Calculated properties

formula, space group, case, theory, remark, calculated E_gap [eV]
Ni₄S, -, "(001)-oriented film, ~10 Å thick, outermost Ni replaced by Pd", rMS-RPBEl, -, 0.00
gallium niobate, No. 30, -, HSE, -, 4.80
MgRuGa₂, No. 14, "(010) surface plane, 11.1 Å slab", r²SCAN, -, 0.00
AuAgCuIn, P3m1, "(11-20) surface, 4.5 Å film", SOGGA, -, 0.00
ScBiSe3, P21/m, "(010) surface, 3.9 Å film", HSE, -, 2.55
CrPdAs, Pnma, "(001) surface, 3.8 Å film", r²SCAN, -, 0.00
AgMnSe2, R3m, "(11-20) surface, 7.3 Å film", PBEsol+DMFT, not the ground state, 0.00
ordered Sn₀.₂₅Si₀.₇₅, No. 59, "(100) surface plane, 12.1 Å film with H-terminated surfaces", HISS+SOC, -, 1.89
Y₂ScZn, No. 99, "(110) surface plane, 4.8 Å slab", HISS, -, 0.00
RuRhCo, No. 107, -, HSE, -, 0.00
ZrPd5Ag2, I4/mmm, -, HSE12, -, 0.00
Hf₂ZrPt₃Al₃, No. 38, -, HSE, -, 0.00
NbRhAl₂, -, "(110)-oriented film, approximately 8 Å thick, indexed in the ordered unit cell, with Cu on the outermost Al sites", HSE, -, 0.00
Ba2HgSb2, Cmc21, "(100) surface, 9.7 Å film", r²SCAN, -, 1.07
RhGa₄, No. 114, "(001) surface plane, 9.7 Å slab", HSE12, -, 0.00
Mg3Ga, Pm-3m, "(311) surface, 11.7 Å film", v2-sregTM, -, 0.00